revPBE gives GdFe<sub>3</sub>(BO<sub>3</sub>)<sub>4</sub> [R32] a heat of formation of -2.0 eV per atom.